DFT results

We ran DFT-r2SCAN on Zn₂Mo₃N [No. 213] and found that its Mo 4d partial density of states at the Fermi level per eV per Mo atom is 0.93, its Zn 3d partial density of states at the Fermi level per eV per Zn atom is 0.022 and its N 2p partial density of states at the Fermi level per eV per N atom is 0.075. We ran DFT-r2SCAN on Y2RhSn [P21/m] and found that its Y 4d partial density of states at the Fermi level per eV per Y atom is 0.37, its Rh 4d partial density of states at the Fermi level per eV per Rh atom is 0.26, its Sn 5s partial density of states at the Fermi level per eV per Sn atom is 0.032 and its Sn 5p partial density of states at the Fermi level per eV per Sn atom is 0.45. We ran DFT-r2SCAN on AlZnAgCa [No. 216] and found that its Ca 3d partial density of states at the Fermi level per eV per Ca atom is 0.47, its Ag 4d partial density of states at the Fermi level per eV per Ag atom is 0.048, its Zn 3d partial density of states at the Fermi level per eV per Zn atom is 0.007 and its Al 3p partial density of states at the Fermi level per eV per Al atom is 0.45. When Rh₂CoCa₂ [No. 71] is calculated with DFT-r2SCAN, the Ca 3d partial density of states at the Fermi level per eV per Ca atom is 0.15, the Co 3d partial density of states at the Fermi level per eV per Co atom is 0.71 and the Rh 4d partial density of states at the Fermi level per eV per Rh atom is 0.45. We ran DFT-r2SCAN on Au₃CuLa₂ [No. 25] and found that its La 5d partial density of states at the Fermi level per eV per La atom is 1.06, its La 4f partial density of states at the Fermi level per eV per La atom is 0.14, its Cu 3d partial density of states at the Fermi level per eV per Cu atom is 0.068 and its Au 5d partial density of states at the Fermi level per eV per Au atom is 0.057. We ran DFT-r2SCAN on In₃PtSc₃Ge₂ [No. 189] and found that its Sc 3d partial density of states at the Fermi level per eV per Sc atom is 1.00, its Pt 5d partial density of states at the Fermi level per eV per Pt atom is 0.41, its In 5s partial density of states at the Fermi level per eV per In atom is 0.076, its In 5p partial density of states at the Fermi level per eV per In atom is 0.30, its Ge 4s partial density of states at the Fermi level per eV per Ge atom is 0.064 and its Ge 4p partial density of states at the Fermi level per eV per Ge atom is 0.17. When Al₂Ca₃Ge₄ [No. 12] is calculated with DFT-r2SCAN, the Ca 3d partial density of states at the Fermi level per eV per Ca atom is 0.21, the Al 3p partial density of states at the Fermi level per eV per Al atom is 0.11, the Ge 4s partial density of states at the Fermi level per eV per Ge atom is 0.013 and the Ge 4p partial density of states at the Fermi level per eV per Ge atom is 0.54. When Ag₃MnSc₄ [No. 123] is calculated with DFT-r2SCAN, the Sc 3d partial density of states at the Fermi level per eV per Sc atom is 0.98, the Mn 3d partial density of states at the Fermi level per eV per Mn atom is 0.92 and the Ag 4d partial density of states at the Fermi level per eV per Ag atom is 0.061.